| Formula | Case | Functional | Remark | log10(A/s⁻¹) at 25 °C (ZPE term included in A) | Decadic logarithm of the rate coefficient in s⁻¹ for a molecule in the site neighbouring the bond at 400 °C | Base-10 logarithm of the per-bond reaction rate in s⁻¹ under equilibrium with the gas phase (p = 1 bar, T = 400 °C) | log10(A/s⁻¹) at 400 °C (ZPE term included in A) | Decadic logarithm of the rate coefficient in s⁻¹ for a molecule in the site neighbouring the bond at 900 °C | Base-10 logarithm of the per-bond reaction rate in s⁻¹ under equilibrium with the gas phase (p = 1 bar, T = 900 °C) |
|---|---|---|---|---|---|---|---|---|---|
| BPSG dielectric containing three boron and two phosphorus atoms per 14 silicon atoms (represented by Si$_{28}$B$_6$P$_4$O$_{75}$) | reaction B-O + HBr → B-Br + H-O of one molecule with one B-O bond, at one 1.35 Å bond picked for a low product, with the attacked B bonded to 3 O, and the leaving O to 1 B and 1 Si at an angle of 134° to the bond | transition-state theory on r2SCAN+rVV10 | not checked against measurements; the glass is a bond-switching model; the attacked bond doesn't fully break; no tunnelling or back reaction | 11.8 | 7.7 | -1.3 | 12.4 | 9.8 | 1.6 |
| hydrogenated a-SiC containing 42 atom % H (Si$_{40}$C$_{44}$H$_{60}$ supercell) | reaction Si-C + CH3OH → Si-OCH3 + H-C of one molecule with one Si-C bond, at one 1.86 Å bond picked as typical, with the attacked Si bonded to 1 H and 3 C, and the leaving C to 4 Si at angles of 95°, 104° and 109° to the bond | transition-state theory on r2SCAN+rVV10 | not checked against measurements; the glass is a bond-switching model; no tunnelling or back reaction | 14.5 | -4.0 | -17.4 | 13.5 | 3.2 | -8.4 |